First-principles data

Task: estimate the PET-OMAD-S (machine-learned potential) result for CuPd₂Sn [#123].
Answer: bulk modulus 154 GPa